formula & space group & case & functional & remark & result \\
\hline
WAl$_{3}$ & P4/mmm, no. 123 & - & OFR2 & doubtful & density of states within about 0.2 eV of the Fermi energy 0.468 states/eV per atom; average Fermi velocity 6.043 10⁵ m/s \\
BaLaCd$_{2}$Zn$_{2}$ & P$\bar{3}$m1, no. 164 & at the lattice parameters of BaLaAu$_{2}$Zn$_{2}$ & r2SCAN+SOC & - & density of states within about 0.2 eV of the Fermi energy 1.036 states/eV per atom \\
Ba$_{4}$Pt & P2/m, no. 10 & - & rev-vdW-DF2 & - & density of states within about 0.2 eV of the Fermi energy 0.676 states/eV per atom \\
YAuInGa$_{4}$ & P4/mmm, no. 123 & - & DFT-LDA & - & density of states within about 0.2 eV of the Fermi energy 0.421 states/eV per atom \\
FeCuN & P4/nmm & at 12 GPa & LAK & - & density of states within about 0.2 eV of the Fermi energy 0.364 states/eV per atom; degree of spin polarisation around E$_{F}$ 9.46 %; largest single-site spin moment (m$_{max}$) 3.373 μB \\
NiSbO$_{2}$ & C222$_{1}$, no. 20 & under uniaxial strain of +3% in the [100] direction & r2SCAN meta-GGA & - & density of states within about 0.2 eV of the Fermi energy 0.116 states/eV per atom; degree of spin polarisation around E$_{F}$ -56.52 %; largest single-site spin moment (m$_{max}$) 1.071 μB; E$_{strain}$ 3.100 meV atom⁻¹; axial stress under uniaxial loading (tensile positive) 2.488 GPa \\
VFe$_{3}$ & Pm$\bar{3}$m, no. 221 & - & EV93 & doubtful & density of states within about 0.2 eV of the Fermi energy 1.012 states/eV per atom; average Fermi velocity 2.304 10⁵ m/s; degree of spin polarisation around E$_{F}$ -87.48 %; largest single-site spin moment (m$_{max}$) 2.168 μB \\
Ti2TaC2 & C2/c & - & OFR2 & - & density of states within about 0.2 eV of the Fermi energy 0.461 states/eV per atom \\
Mg$_{4}$IrPtSi$_{2}$ & P$\bar{6}$m2, no. 187 & at the lattice parameters of Mg$_{4}$IrPtAl$_{2}$ & DFT (PBEsol) & - & density of states within about 0.2 eV of the Fermi energy 0.164 states/eV per atom \\
Nb2GaC MAX phase & P63/mmc & +1.5% biaxial strain in the (0001) plane, other dimensions held & DFT (PBEsol) & - & density of states within about 0.2 eV of the Fermi energy 0.442 states/eV per atom; E$_{strain}$ 8.373 meV atom⁻¹; average of the two in-plane principal stresses (tension taken as positive) 6.046 GPa \\
Sr$_{2}$NiCuSb$_{2}$ & P$\bar{6}$m2, no. 187 & - & DFT-LDA & - & density of states within about 0.2 eV of the Fermi energy 0.538 states/eV per atom \\
CuGaAl & F$\bar{4}$3m, no. 216 & - & DFT (PBEsol) & - & density of states within about 0.2 eV of the Fermi energy 0.277 states/eV per atom; average Fermi velocity 11.79 10⁵ m/s; polycrystalline shear modulus in the Voigt-Reuss-Hill approximation 47.53 GPa; VRH Young's modulus 123.2 GPa; second-order elastic constant C$_{11}$ 146.7 GPa; second-order elastic constant C$_{12}$ 77.27 GPa \\